tetragonal MgCl2 (magnesium dichloride) (space group P4_2/mnm) ((001) in-plane biaxial strain of +2%, no out-of-plane cell relaxation) was studied in PBEsol+D3, where its hole mass (harmonic mean over directions) equals 1.489 m_e, its energy relative to the unstrained cell equals 4.797 meV/atom and its mean in-plane stress, positive in tension equals 1.848 GPa.

Y2ScInN4 (space group R3m) (+1.2% biaxial strain in the (11-20) plane) was studied in PBEsol, where its hole mass (harmonic mean over directions) equals 0.430 m_e, its energy relative to the unstrained cell equals 4.154 meV/atom and its mean in-plane stress, positive in tension equals 4.343 GPa.

YPaO4 (space group I41/amd) (+4.5% biaxial strain in the (001) plane) was studied in AM05, where its hole mass (harmonic mean over directions) equals 1.108 m_e.

rhombohedral LuAl3O6 (space group R3) was studied in mBJ (remark: doubtful), where its hole mass (harmonic mean over directions) equals 3.863 m_e.

trigonal Bi5SbSe2Te7 (space group P3m1) was studied in r²SCAN+D3(BJ) (remark: doubtful: the gap is so narrow that the bands may be inverted), where its hole mass (harmonic mean over directions) equals 0.197 m_e.

rhombohedral Al2B3N5 (space group R3m) (-1.5% uniaxial deformation along [0001]) was studied in PBEsol, where its hole mass (harmonic mean over directions) equals 1.074 m_e, its energy relative to the unstrained cell equals 4.055 meV/atom and its uniaxial stress, positive in tension equals -11.10 GPa.

Ge3Zr2TiO9 (space group Amm2) was studied in PBEsol, where its hole mass (harmonic mean over directions) equals 0.756 m_e.

rock-salt AgCl (space group Fm-3m) (-0.75% uniaxial strain along [110]) was studied in LDA (remark: doubtful), where its hole mass (harmonic mean over directions) equals 0.617 m_e.

Within PBEsol, tetragonal YTaO4 (yttrium tantalate) (space group I-4m2) is found to have a hole mass (harmonic mean over directions) of 2.883 m_e.

orthorhombic HfSn3O8 (space group Cmmm) was studied in r²SCAN, where its hole mass (harmonic mean over directions) equals 0.989 m_e.

monoclinic KLaSiS4 (space group P2_1/m) was studied in vdW-DF-C09 (remark: doubtful), where its hole mass (harmonic mean over directions) equals 0.592 m_e.

orthorhombic ordered In0.25Al0.75Sb (space group Amm2) (+2% strain along [001], no Poisson relaxation) was studied in GLLB-SC, where its hole mass (harmonic mean over directions) equals 0.140 m_e.

tetragonal Li4CaN2 (space group I4_1/amd) was studied in PBEsol, where its hole mass (harmonic mean over directions) equals 3.268 m_e.

Within PBE, Ga7P6As (space group Cm) is found to have a hole mass (harmonic mean over directions) of 0.201 m_e.

arsenopyrite iron sulfarsenide was studied in optB88-vdW (remark: doubtful), where its hole mass (harmonic mean over directions) equals 1.403 m_e.

trigonal Ga3PAs2 (space group P3m1) was studied in PBEsol, where its hole mass (harmonic mean over directions) equals 0.115 m_e.